Crystal; Symmetry; Functional; Result
ZrHg4Cl5; #38; r2SCAN+rVV10; magnetization M 0.00 μB per atom
AuRbCs; #12; r2SCAN meta-GGA; enthalpy of formation -0.24 eV/atom
AuSrTeF; #67; r2SCAN+rVV10; enthalpy of formation -2.09 eV/atom
Ce4N4Te3; #38; r2SCAN meta-GGA; mean atomic volume 21.6 Å3/atom
CuLi8N3; #191; r2SCAN+rVV10; me* 0.29 m_e
Ca2SrN2; #164; r2SCAN meta-GGA; calculated minimum direct energy gap 2.21 eV
potassium sodalite (Al3K4Si3O12Cl); -; r2SCAN meta-GGA; enthalpy of formation -2.95 eV/atom
dolomite-type SrSnB2O6; -; r2SCAN+rVV10; calculated E_gap 4.65 eV
iridium sesquisulfide; #60; r2SCAN meta-GGA; "coherence fraction κC/(κP + κC) at 300 K from r2SCAN BTE calculations 0.0 %; ratio of the largest to the smallest principal lattice thermal conductivity at 300 K calculated with r2SCAN 1.4; κ_lat along the lowest-conductivity axis (T = 300 K, r²SCAN) 22.38 W/m·K; mode-averaged phonon linewidth normalized by frequency at 300 K with the r2SCAN meta-GGA 0.3 %; largest principal value of the r2SCAN BTE lattice thermal conductivity tensor at 300 K 31.22 W/m·K; phonon mean free path at 50% cumulative lattice thermal conductivity at 300 K (BTE, r2SCAN) 128.6 nm"
Hg6PF9Te4; #87; r2SCAN meta-GGA; calculated Kane energy EP of the lowest direct interband transition 0.08 eV
CdBiO2Br; #63; HSE06 hybrid DFT; magnetization M 0.00 μB per atom
ZrSiSb; #62; r2SCAN meta-GGA; "ρ_calc 6.48 g/cm³; energy above the lowest-energy combination of other phases 59 meV/atom; cohesive energy of the solid 4.90 eV/atom; DOS at EF 0.37 per eV per atom"